Q: What does r²SCAN + Landauer transport give for Ni-for-Si substitution at the (011) twin boundary of C54-TiSi2 (3.53 solute atoms nm⁻², cell setting with a shortest and c longest) (remark: this method missed its lab check on pure metals' clean boundaries; may not be converged)?
A: The RA_doped − RA_clean is 1.13 fΩ m², the resistance-area product is 1.96 fΩ m², the average electron reflection coefficient is 54.4 % and the Landauer conductance per unit cross-sectional area is 0.2784 ×10¹⁵ S/m².